| compound | case | method | remark | binding energy (positive if bound) relative to interstitial F 7.3 Å into the 4H-SiC (Fermi level at the VBM of 4H-SiC) [eV] |
|---|---|---|---|---|
| carbon substituting for silicon with added fluorine close to the interface of SiO2 with the (0001) and (000-1) faces of 4H-SiC | 3.2 Å from the SiO2/4H-SiC(0001) Si-face interface (interface 1), on the 4H-SiC side | DFT (r2SCAN) | one site in one model; includes a wider rearrangement of the stack; not checked against measurements | 2.57 |